GdZnIn intermetallic (space group P6_3/mmc, hexagonal), (10-13) slab by r2SCAN -> surface energy 1.08 J/m²
TiAsTe (space group Immm, orthorhombic) by r²SCAN+rVV10 -> mean linear thermal expansion at 300 K in the full quasi-harmonic approximation by r2SCAN 13.6 10⁻⁶/K, share of the positive part of the expansion at 300 K that modes with a negative Grüneisen parameter cancel, by r2SCAN 0.00 %
BiInTe (space group P3m1) by r²SCAN+rVV10 -> shear modulus 12 GPa, Young's modulus 32 GPa
Mg2SnSiN4 (space group I-42m) by r2SCAN -> net moment 0.00 μB per atom
Cd4ZnS5 (space group R3m) by r²SCAN+rVV10 -> net moment 0.00 μB per atom
pyrite-type MgSe2 by r²SCAN+rVV10 -> energy of formation -1.00 eV per atom
MnCrF5 (space group C2/c) by r²SCAN+U (remark: the magnetic order is undecided) -> largest atomic moment 4.18 μB, magnetisation 1.031 T, lead of parallel spins over the best other order 0.0 meV per magnetic atom
yttrium tungsten carbide (YWC2) (space group Pnma, orthorhombic), (1 0 2) slab by r2SCAN -> work function 3.27 eV
Tc3Rh intermetallic (space group P6_3/mmc, hexagonal) by r2SCAN -> volume 14.0 Å³ per atom
fcc Fe (space group Fm-3m) by r2SCAN -> energy of formation 0.10 eV per atom
Ti3Nb2Mo intermetallic (space group P2_1/m, monoclinic), (2 1 1) slab by r2SCAN -> surface energy 2.19 J/m²
Ba3In2O5F2 (space group I4/mmm, tetragonal) by AFQMC on the volume (with the RPA's size correction) -> bulk modulus by AFQMC 96.1 GPa, volume by AFQMC 16.55 Å³ per atom, correction by AFQMC to the volume -0.9 %